Task: estimate the r2SCAN result for substitutional P on the vanadium site (P<sub>V</sub>) in paramontroseite VO<sub>2</sub> in Pnma (sublattice concentration 1/8).
Answer: density of states within about 0.4 eV of the Fermi level 0.344 states/eV per atom, spin polarisation near the Fermi level 99.95 %, net spin moment of the cell 8 μB and largest spin moment on one atom 1.048 μB

Q: What does HSE06 give for a (010)-oriented surface of Au<sub>2</sub>Ag<sub>7</sub>Ga<sub>2</sub> in C2/m (thickness t = 8.0 Å) (remark: doubtful)?
A: The density of states within about 0.2 eV of the Fermi level is 0.291 states/eV per atom.

Task: estimate the r2SCAN+rVV10+SOC result for a (10-10)-oriented surface of Zr<sub>3</sub>RuRh<sub>2</sub> in P-3m1 (thickness t = 15.9 Å).
Answer: density of states within about 0.2 eV of the Fermi level 0.731 states/eV per atom

Task: estimate the PBEsol result for Pb substituting for Mg in Mg2Sc3Cu in P4/mmm (1 in 8) (remark: doubtful).
Answer: substitution energy -1.2 eV

Task: estimate the r2SCAN result for AgGa2AsSe2 in I-4m2.
Answer: calculated smallest direct gap 0.353 eV

Task: estimate the HSE06 result for a neutral P antisite on the Cu site (PCu) in Cu<sub>3</sub>PS<sub>4</sub> in P-43m (pure-element reservoirs, 32-atom supercell) (remark: doubtful: it includes the strain energy of another functional's geometry).
Answer: formation energy 2.5 eV

Q: What does HSE06 give for Ru<sub>2</sub>Cu<sub>3</sub>Pt<sub>5</sub>Al<sub>4</sub> in Amm2?
A: The calculated band gap is 0.0 eV.

Task: estimate the r2SCAN+rVV10 result for a (100)-oriented surface of Zr<sub>3</sub>Fe in Cmcm (thickness t = 6.5 Å) (remark: doubtful: the cells may be in different spin or electronic states, so their differences needn't come from the stated change).
Answer: density of states within about 0.2 eV of the Fermi level 1.004 states/eV per atom

Task: estimate the rev-vdW-DF2 result for Te<sub>2</sub>PtS<sub>6</sub> in C2/m.
Answer: volume 23 Å³ per atom

Q: What does r2SCAN give for a neutral missing P atom (VP) in CaPtP in P2<sub>1</sub>3 (pure-element reservoirs, 24-atom supercell)?
A: The formation energy is 3.0 eV.

Q: What does PBEsol give for Y<sub>3</sub>GeTe<sub>2</sub> in Immm?
A: The bulk modulus is 68 GPa.

Task: estimate the PBEsol+DMFT result for a neutral missing O atom (VO) (next to 3 Mg and 3 Ni) in Mg<sub>5</sub>Ni<sub>3</sub>O<sub>8</sub> in R-3m (32 atoms/cell).
Answer: largest lasting moment of a d shell in the paramagnet 1.890 μB and largest instantaneous moment of a d shell 1.917 μB

Q: What does r2SCAN give for Pt<sub>4</sub>Zn<sub>3</sub>Au in Fmm2?
A: The density is 16.27 g/cm³, the mean distance to the nearest neighbour is 2.661 Å, the lattice constant a is 5.571 Å, the lattice constant b is 7.825 Å, the lattice constant c is 10.99 Å and the mean distance from Zn to its 12 nearest neighbours is 2.758 Å.

Q: What does r2SCAN+D3(BJ) give for a (110)-oriented surface of ordered AlP<sub>0.5</sub>Sb<sub>0.5</sub> in I-42d (thickness t = 10.3 Å)?
A: The ionization potential is 5.5 eV.

Q: What does r2SCAN give for substitutional Hf on the Y site (HfY) in YGaF<sub>6</sub> in Fm-3m (sublattice concentration 1/8) (remark: doubtful: the cells may be in different spin or electronic states, so their differences needn't come from the stated change)?
A: The mean distance from the doped site to its 6 nearest neighbours is 2.045 Å.

Task: estimate the PBEsol result for the (11-20) surface of RbNaHg2Br6 in R-3 (3.6 Å film).
Answer: mean distance to the nearest neighbour 2.632 Å, distance between the film's outermost nuclei 2.580 Å and shortest distance between two atoms 2.461 Å

Q: What does HSE06 give for Au substituting for Ag (next to 12 Ag) in ZrAg5 in C2/m (1 in 30)?
A: The density of states within about 0.4 eV of the Fermi level is 0.377 states/eV per atom.

Task: estimate the SOGGA result for Mg<sub>2</sub>LaPd in Cmcm.
Answer: density of states within about 0.4 eV of the Fermi level 0.581 states/eV per atom

Q: What does SCAN give for BeMgGe<sub>2</sub>N<sub>4</sub> in Ama2 (remark: doubtful: it includes the strain energy of another functional's geometry)?
A: The formation energy is -0.6 eV per atom.

Q: What does HSE06 give for AcLaTl<sub>2</sub>Se<sub>4</sub> in P2/m?
A: The bulk modulus is 35 GPa.

Task: estimate the r2SCAN result for Hf3CoGe2 in Pnma.
Answer: density of states within about 0.4 eV of the Fermi level 0.571 states/eV per atom

Task: estimate the SevenNet-0 (machine-learned potential) result for a (100)-oriented surface of Fe<sub>5</sub>B<sub>2</sub> in Cmmm (thickness t = 4.3 Å).
Answer: surface energy 2.7 J/m²

Task: estimate the HSE06 result for MoPt in Pmma (remark: doubtful: it includes the strain energy of another functional's geometry).
Answer: formation energy -0.4 eV per atom

Task: estimate the SCAN+rVV10 result for Cd substituting for Ga in Sc2GaAlN4 in Pm (1 in 4).
Answer: net spin moment of the cell 1 μB and largest spin moment on one atom 0.431 μB

Q: What does PBEsol give for Ga<sub>2</sub>AlAsP<sub>2</sub> in C222<sub>1</sub>?
A: The bulk modulus is 80 GPa.

Task: estimate the r2SCAN result for a (100)-oriented surface of In<sub>2</sub>AlN<sub>3</sub> in I-4m2 (thickness t = 5.1 Å).
Answer: surface energy 1.8 J/m²

Q: What does PBEsol give for a (001)-oriented surface of MoRu<sub>6</sub> in C2/m (thickness t = 11.9 Å)?
A: The density of states within about 0.2 eV of the Fermi level is 1.163 states/eV per atom.

Task: estimate the LDA result for a (10-10)-oriented surface of α-NiS (thickness t = 11.8 Å).
Answer: surface energy 0.9 J/m²

Q: What does HSE06 give for a neutral missing Ti atom (VTi) (site 2 of 2) in Ti<sub>3</sub>ZnO in Cmcm (pure-element reservoirs, 30-atom supercell) (remark: doubtful: it includes the strain energy of another functional's geometry)?
A: The formation energy is 2.3 eV.

Q: What does AM05 give for Mg<sub>7</sub>In<sub>2</sub>Ga in P3m1?
A: The density of states within about 0.4 eV of the Fermi level is 0.362 states/eV per atom.

Q: What does HSE12s give for CdRh<sub>4</sub>Zn<sub>2</sub>Ge in P4/mmm?
A: The density of states within about 0.4 eV of the Fermi level is 0.259 states/eV per atom.

Task: estimate the LDA result for a neutral Si-on-Ni antisite in orthorhombic TiNiSi in Pnma (24-atom cell).
Answer: density of states within about 0.4 eV of the Fermi level 0.595 states/eV per atom